DFT results

Sr2GeO4 in Pnma, element: O, temperature: 1200, vacancies: 2
functional: PET-MAD corrected by r2SCAN, by classical dynamics
remark: from simulated cells that differ widely
O diffusion activation energy Ea (2% of O sites vacant, MD with a DFT-corrected MLIP): 0.98 eV